{"formula": "wurtzite CdS (P6₃mc) with an In-for-Cd substitution of 6.25%, 1.2×10²¹ per cm³", "case": "periodic array of neutral dopants, at the undoped r2SCAN+rVV10 lattice", "xc": "DFT-r2SCAN", "remark": "not checked against measurements", "mean normal strain (ε_xx + ε_yy + ε_zz)/3 on freeing the cell [%]": 0.366, "Δc/c upon cell relaxation [%]": 0.466, "relative linear expansion perpendicular to c expected on cell optimization [%]": 0.316, "ratio of linear lattice strain to dopant concentration, ε/N [Å^3]": 2.93, "calculated lattice-strain contribution to the doping-induced band gap change [eV]": -0.030}
{"formula": "tin-doped diamond (Fd-3m, 1.56% of C sites substituted, 2.8×10²¹ cm⁻³)", "case": "periodic array of neutral dopants, at the undoped r2SCAN lattice", "xc": "DFT-r2SCAN", "mean normal strain (ε_xx + ε_yy + ε_zz)/3 on freeing the cell [%]": 1.612, "ratio of linear lattice strain to dopant concentration, ε/N [Å^3]": 5.82}
{"formula": "Se-site-doped 2H-WSe2 (P63/mmc) with an atomic ratio F/(Se + F) of 1% (3.2×10²⁰ cm⁻³)", "case": "bulk layered crystal, periodic array of neutral dopants, at the undoped r2SCAN+rVV10 lattice, site symmetry m", "xc": "r2SCAN+rVV10", "remark": "not checked against measurements; another form is close in energy, and other methods may prefer it", "mean normal strain (ε_xx + ε_yy + ε_zz)/3 on freeing the cell [%]": -0.053, "Δc/c upon cell relaxation [%]": 0.008, "relative linear expansion perpendicular to c expected on cell optimization [%]": -0.084, "ratio of linear lattice strain to dopant concentration, ε/N [Å^3]": -1.65, "calculated lattice-strain contribution to the doping-induced band gap change [eV]": 0.001}
{"formula": "antimony-doped diamond (Fd-3m, 3.12% of C sites substituted, 5.5×10²¹ cm⁻³)", "case": "periodic array of neutral dopants, at the undoped r2SCAN lattice", "xc": "DFT-r2SCAN", "mean normal strain (ε_xx + ε_yy + ε_zz)/3 on freeing the cell [%]": 3.464, "ratio of linear lattice strain to dopant concentration, ε/N [Å^3]": 6.25}
{"formula": "InGaZnO4 (R3m) containing 3.1×10²¹ cm⁻³ of I_O defects (6.25% of O sites)", "case": "crystal with Ga and Zn in separate layers, periodic array of neutral dopants, site beside 1 Ga and 3 Zn, at the undoped r2SCAN lattice", "xc": "DFT-r2SCAN", "remark": "not checked against measurements; the structure may be peculiar to so small a cell", "mean normal strain (ε_xx + ε_yy + ε_zz)/3 on freeing the cell [%]": 2.619, "Δc/c upon cell relaxation [%]": 4.860, "relative linear expansion perpendicular to c expected on cell optimization [%]": 1.498, "ratio of linear lattice strain to dopant concentration, ε/N [Å^3]": 8.54, "calculated lattice-strain contribution to the doping-induced band gap change [eV]": -0.360}
{"formula": "rutile GeO2 (P42/mnm) with W on 2.08% of the Ge sites (7.5×10²⁰ cm⁻³)", "case": "periodic array of neutral dopants, at the undoped r2SCAN lattice, site symmetry mmm", "xc": "DFT-r2SCAN", "remark": "not checked against measurements; another form is close in energy, and other methods may prefer it", "mean normal strain (ε_xx + ε_yy + ε_zz)/3 on freeing the cell [%]": 0.200, "Δc/c upon cell relaxation [%]": 0.313, "relative linear expansion perpendicular to c expected on cell optimization [%]": 0.143, "ratio of linear lattice strain to dopant concentration, ε/N [Å^3]": 2.67, "calculated lattice-strain contribution to the doping-induced band gap change [eV]": -0.091}
{"formula": "InGaZnO4 (R3m) with Ti on 4% of the In sites (4.9×10²⁰ cm⁻³)", "case": "crystal with Ga and Zn in separate layers, periodic array of neutral dopants, at the undoped r2SCAN lattice", "xc": "DFT-r2SCAN", "remark": "not checked against measurements", "mean normal strain (ε_xx + ε_yy + ε_zz)/3 on freeing the cell [%]": -0.027, "Δc/c upon cell relaxation [%]": 0.072, "relative linear expansion perpendicular to c expected on cell optimization [%]": -0.076, "ratio of linear lattice strain to dopant concentration, ε/N [Å^3]": -0.55, "calculated lattice-strain contribution to the doping-induced band gap change [eV]": 0.001}
{"formula": "3C-SiC (F-43m) at a substitutional Cd doping level of 7.6×10²⁰/cm³ (1.56% of Si sites)", "case": "periodic array of neutral dopants, at the undoped r2SCAN lattice", "xc": "DFT-r2SCAN", "remark": "not checked against measurements", "mean normal strain (ε_xx + ε_yy + ε_zz)/3 on freeing the cell [%]": 0.259, "ratio of linear lattice strain to dopant concentration, ε/N [Å^3]": 3.43, "calculated lattice-strain contribution to the doping-induced band gap change [eV]": 0.005}
{"formula": "InN (space group P63mc) doped with 2.0×10²¹ cm⁻³ O (6.25% of the N sublattice)", "case": "periodic array of neutral dopants, at the undoped r2SCAN lattice", "xc": "DFT-r2SCAN", "remark": "not checked against measurements", "mean normal strain (ε_xx + ε_yy + ε_zz)/3 on freeing the cell [%]": 0.215, "Δc/c upon cell relaxation [%]": 0.301, "relative linear expansion perpendicular to c expected on cell optimization [%]": 0.172, "ratio of linear lattice strain to dopant concentration, ε/N [Å^3]": 1.07}
{"formula": "titanium-doped Ga2O3 in the α (R-3c) phase (Ti on 3.12% of Ga sites, 1.3×10²¹ Ti atoms per cm³)", "case": "periodic array of neutral dopants, at the undoped r2SCAN lattice, site symmetry 1", "xc": "DFT-r2SCAN", "remark": "not checked against measurements; another form is close in energy, and other methods may prefer it", "mean normal strain (ε_xx + ε_yy + ε_zz)/3 on freeing the cell [%]": 0.153, "Δc/c upon cell relaxation [%]": 0.182, "relative linear expansion perpendicular to c expected on cell optimization [%]": 0.139, "ratio of linear lattice strain to dopant concentration, ε/N [Å^3]": 1.18, "calculated lattice-strain contribution to the doping-induced band gap change [eV]": -0.051}
{"formula": "Zn-site-doped ZnTe (F-43m) with 2.8×10²⁰ In atoms per cm³ (1.56% of that sublattice)", "case": "periodic array of neutral dopants, at the undoped r2SCAN+rVV10 lattice", "xc": "DFT-r2SCAN", "remark": "not checked against measurements", "mean normal strain (ε_xx + ε_yy + ε_zz)/3 on freeing the cell [%]": 0.211, "ratio of linear lattice strain to dopant concentration, ε/N [Å^3]": 7.61, "calculated lattice-strain contribution to the doping-induced band gap change [eV]": -0.032}
{"formula": "GaAlAs2 (P-4m2) containing 1.4×10²¹ Si atoms/cm³ in place of 12.5% of the Al atoms", "case": "ordered alloy, periodic array of neutral dopants, at the undoped r2SCAN lattice", "xc": "DFT-r2SCAN", "remark": "not checked against measurements; rough, as the carriers share unlike valleys", "mean normal strain (ε_xx + ε_yy + ε_zz)/3 on freeing the cell [%]": -0.058, "Δc/c upon cell relaxation [%]": 0.068, "relative linear expansion perpendicular to c expected on cell optimization [%]": -0.122, "ratio of linear lattice strain to dopant concentration, ε/N [Å^3]": -0.43, "calculated lattice-strain contribution to the doping-induced band gap change [eV]": 0.002}